Computed values

| compound | symmetry | system | theory | remark | formation energy [eV] |
|---|---|---|---|---|---|
| Ti₂Ru₂NiAl | P3m1 | neutral antisite Al on the Ti sublattice (Al_Ti) (next to 3 Al, 3 Ni, 5 Ru and 3 Ti), 36-atom cell, μ_i = μ_i(pure element) | SCAN+rVV10 | doubtful: it includes the strain energy of another functional's geometry | -0.48 |